Simulation summary

silica (SiO$_{2}$) (#181), +3% biaxial strain parallel to (0001) by PBE → a-axis lattice constant 5.261 Å, c lattice constant 5.382 Å, ρ 2.320 g/cm³, mean NN distance 1.632 Å, minimum first-shell coordination distance d$_{min}$ of O 1.632 Å, longest O bond length in the first coordination shell 1.632 Å; vs expt.: unstrained SiO2 (β-quartz, P6222): a = 5.01, c = 5.47 Å (high-temperature phase), density 2533 kg/m³, or 2.533 g/cm³ (high-temperature phase)
ordered SnS$_{0.5}$Se$_{1.5}$ (#164), -1.5% biaxial strain parallel to (0001) by PBE+D3(BJ) → a-axis lattice constant 3.741 Å, c lattice constant 24.17 Å, ρ 5.739 g/cm³, mean NN distance 2.671 Å, minimum first-shell coordination distance d$_{min}$ of S 2.609 Å, longest S bond length in the first coordination shell 2.609 Å
Nb$_{5}$Se$_{4}$ (#87) by r2SCAN → a-axis lattice constant 9.939 Å, c lattice constant 3.446 Å, ρ 7.614 g/cm³, mean NN distance 2.637 Å; vs expt.: a = 9.871, c = 3.453 Å (Ti5Te4 type)
Zn$_{2}$HgCdS$_{4}$ (#156), -1% biaxial strain parallel to (0001) by PBE → a-axis lattice constant 3.975 Å, c lattice constant 13.42 Å, ρ 5.173 g/cm³, mean NN distance 2.428 Å, minimum first-shell coordination distance d$_{min}$ of Cd 2.518 Å, longest Cd bond length in the first coordination shell 2.540 Å
WNbSe$_{2}$Te$_{2}$ (#156) by PBE+D3(BJ) → a-axis lattice constant 3.455 Å, c lattice constant 13.10 Å, ρ 8.460 g/cm³, mean NN distance 2.630 Å
VMoS$_{4}$ (#187) by PBE+D3(BJ) → a-axis lattice constant 3.147 Å, c lattice constant 11.82 Å, ρ 4.505 g/cm³, mean NN distance 2.372 Å
tetragonal barium titanate, -0.5% biaxial strain parallel to (001) by PBEsol → a-axis lattice constant 3.948 Å, c lattice constant 4.098 Å, ρ 6.063 g/cm³, mean NN distance 2.083 Å, minimum first-shell coordination distance d$_{min}$ of Ti 1.836 Å, longest Ti bond length in the first coordination shell 2.262 Å; vs expt.: unstrained BaTiO3 (P4mm): density 6.017 g/cm³ (theoretical (fully dense) density); unstrained BaTiO3 (tetragonal perovskite, P4mm): a = 3.98, c = 4.01 Å (298 K)
Sc6GaN7 (Immm), -0.5% biaxial strain in the (001) plane by PBEsol → a-axis lattice constant 3.127 Å, length of lattice vector b 4.444 Å, c lattice constant 21.94 Å, ρ 4.766 g/cm³, mean NN distance 2.203 Å, minimum first-shell coordination distance d$_{min}$ of Ga 2.170 Å
chalcopyrite copper indium diselenide, +3% biaxial strain parallel to (001) by PBEsol → a-axis lattice constant 5.940 Å, c lattice constant 11.14 Å, ρ 5.684 g/cm³, mean NN distance 2.469 Å, minimum first-shell coordination distance d$_{min}$ of In 2.635 Å, longest In bond length in the first coordination shell 2.635 Å; vs expt.: unstrained CuInSe2 (I-42d): a = 5.78, c = 11.62 Å, density 5.75 g/cm³
Co$_{10}$Nb$_{5}$TaC$_{4}$ (#83) by PBE → a-axis lattice constant 9.155 Å, c lattice constant 2.760 Å
VNb$_{2}$N$_{3}$ (#8), +2% uniaxial deformation along [001] by PBE → a-axis lattice constant 7.513 Å, length of lattice vector b 2.892 Å, c lattice constant 5.858 Å, ρ 7.461 g/cm³, mean NN distance 2.165 Å, minimum first-shell coordination distance d$_{min}$ of V 2.155 Å
FeLaB$_{2}$ (#76) by PBE → a-axis lattice constant 4.067 Å, c lattice constant 14.84 Å